{"compound": "tetragonal B2FeO4", "space_group": "I-4, No. 82", "method": "HSE06", "computed Eg (direct) [eV]": 3.92, "D_calc [g cm⁻³]": 3.97, "E_hull (compound itself excluded from the hull) [meV atom⁻¹]": 59}
{"compound": "VO2", "space_group": "Pbcn", "system": "(021) surface", "method": "r2SCAN", "E_surf [J/m^2]": 0.97}